First-principles data

transition-state theory on r2SCAN+rVV10 gives the reaction O-H* + HfI4 → O-HfI3* + HI at a full inhibitor layer of trimethoxy(propyl)silane (bound by Si(nPr)(OMe)3 + H* → SiC5H13O2* + CH4O; 2.8 per nm²), less one molecule per cell, on amorphous SiO2 film surface with an areal OH density of 4.1/nm² (1.45 nm² periodic slab, gas held at 10 Pa) (remark: not checked against measurements; one patch of a glass that a learned potential made; the slab has a lower form; with estimated vibrations) a log₁₀ of the net reaction rate per surface site (s⁻¹) at 150 °C, side reactions ignored of 4.0, a log₁₀ of the net reaction rate per surface site (s⁻¹) at 250 °C, side reactions ignored of 3.9 and a log₁₀ of the net reaction rate per surface site (s⁻¹) at 350 °C, side reactions ignored of 3.9.